DFT results

Task: estimate the r²SCAN-D4//rev-vdW-DF2 result for solid Fe(C13H15N2)2 (C13H15N2 has SMILES CC(C)(C)[N-]c1cccc2cccnc12) (C2/c molecular crystal with 4 formula units in the primitive unit cell) (remark: the same calculation in rev-vdW-DF2 missed its lab check on differences between like compounds).
Answer: static sublimation energy (no vibrations) 156.7 kJ/mol, sublimation enthalpy at 298 K (estimated as the static energy minus 2RT) 151.8 kJ/mol and D4 dispersion part of the static sublimation energy 108.8 kJ/mol